DFT results

Formula, Space group, Method, Result
Zr2Co3Al, P63/mmc, r²SCAN, "relative change in magnetic moment per unit volumetric strain, (dM/M)/(dV/V) 5.46; bulk modulus 124 GPa"
silver platinum fluoride (Ag2PtF6), P42/mnm, r²SCAN, 4d orbital population per Ag atom (occupied states) 9.9; centroid of the occupied Ag 4d PDOS (E_VBM = 0) -0.89 eV; 5d orbital population per Pt atom (occupied states) 7.4; centroid of the occupied Pt 5d PDOS (E_VBM = 0) -3.69 eV; 2p orbital population per F atom (occupied states) 5.6; centroid of the occupied F 2p PDOS (E_VBM = 0) -4.43 eV